Calculated properties

According to r2SCAN, Hg₃PI₃ (Pm) has a mh* (harmonic average over directions) of 0.236 m0.
According to rev-vdW-DF2, ordered IrAsTe₀.₅Se₀.₅ (P2₁) has a mh* (harmonic average over directions) of 0.407 m0 and a formation energy referenced to the P213 phases of IrAsTe and IrAsSe of 28.30 meV per atom.